{"compound": "HgZn₂CdSSe₃", "space_group": "Cm, no. 8", "system": "(001) biaxial strain, ε = +1.5%", "method": "Stillinger-Weber (force field)", "lowest optical-branch frequency at the BZ center (negative for an imaginary mode) [cm-1]": 62.43}
{"compound": "InAl₃P₂As₂", "space_group": "R3m, no. 160", "system": "(0001) biaxial strain, ε = +2%", "method": "DFT-r2SCAN", "lowest optical-branch frequency at the BZ center (negative for an imaginary mode) [cm-1]": 55.56, "one-third of the trace of the high-frequency dielectric tensor": 8.447, "long-wavelength index of refraction (isotropic average)": 2.906}
{"compound": "ScGe₂", "space_group": "Cmcm, no. 63", "system": "+3.6% [001] uniaxial strain", "method": "DFT (LDA)", "lowest optical-branch frequency at the BZ center (negative for an imaginary mode) [cm-1]": 84.99}
{"compound": "ScSbS₂F₂", "space_group": "Pmn2₁, no. 31", "method": "r2SCAN+D3(BJ)", "lowest optical-branch frequency at the BZ center (negative for an imaginary mode) [cm-1]": 35.65}
{"compound": "AgCuCdSiTe₄", "space_group": "I4̄, no. 82", "system": "(110) biaxial strain, ε = -1%", "method": "DFT-PBEsol", "lowest optical-branch frequency at the BZ center (negative for an imaginary mode) [cm-1]": 30.23}
{"compound": "Co₂Sn₃Pb", "space_group": "Fmm2, no. 42", "method": "PET-OMat-S (machine-learned potential)", "lowest optical-branch frequency at the BZ center (negative for an imaginary mode) [cm-1]": 86.41}
{"compound": "WMo₅", "space_group": "C2/m, no. 12", "method": "DFT-HSE06", "lowest optical-branch frequency at the BZ center (negative for an imaginary mode) [cm-1]": 126.3}
{"compound": "Ag₅In", "space_group": "R32, no. 155", "method": "DFT-PBEsol", "lowest optical-branch frequency at the BZ center (negative for an imaginary mode) [cm-1]": 67.46, "phonon-induced electrical resistivity parallel to the basal plane at 300 K [μΩ cm]": 4.988, "e-ph resistivity at 300 K (I ∥ c) [μΩ cm]": 4.206, "dimensionless electron–phonon coupling λ_el-ph": 0.210, "electron mean free path at 300 K [nm]": 25.53}
{"compound": "MgScAgNi", "space_group": "F4̄3m, no. 216", "method": "DFT-PBEsol", "lowest optical-branch frequency at the BZ center (negative for an imaginary mode) [cm-1]": 95.17, "dimensionless electron–phonon coupling λ_el-ph": 0.345, "electron mean free path at 300 K [nm]": 6.957}
{"compound": "Sc₂AlGaN₄", "space_group": "C2/m, no. 12", "system": "+2.4% biaxial strain in (001), no Poisson relaxation", "method": "DFT-PBEsol", "lowest optical-branch frequency at the BZ center (negative for an imaginary mode) [cm-1]": 110.2, "one-third of the trace of the high-frequency dielectric tensor": 8.627, "long-wavelength index of refraction (isotropic average)": 2.937}
{"compound": "Sc₂FeRuIn₂", "space_group": "Amm2, no. 38", "system": "+3.6% [100] uniaxial strain, lateral dimensions fixed", "method": "DFT-HSE06", "lowest optical-branch frequency at the BZ center (negative for an imaginary mode) [cm-1]": 100.7}
{"compound": "In4AlN5", "space_group": "I-4m2", "method": "PET-OMAD-S (machine-learned potential)", "lowest optical-branch frequency at the BZ center (negative for an imaginary mode) [cm-1]": 78.20}
{"compound": "VIrCo", "space_group": "P6₃/mmc, no. 194", "system": "(0001) biaxial strain, ε = -1.5%", "method": "DFT-PBEsol", "lowest optical-branch frequency at the BZ center (negative for an imaginary mode) [cm-1]": 132.4}
{"compound": "SiSbTe₃", "space_group": "P2₁/m, no. 11", "method": "rVV10", "lowest optical-branch frequency at the BZ center (negative for an imaginary mode) [cm-1]": 30.80}
{"compound": "BaAu2Ga2", "space_group": "I4/mmm", "method": "DFT-HSE06", "lowest optical-branch frequency at the BZ center (negative for an imaginary mode) [cm-1]": 56.17}
{"compound": "Hg₂Zn₂Se₃Te", "space_group": "Cm, no. 8", "system": "(001) biaxial strain, ε = +1.2%", "method": "DFT-PBEsol", "lowest optical-branch frequency at the BZ center (negative for an imaginary mode) [cm-1]": 23.96}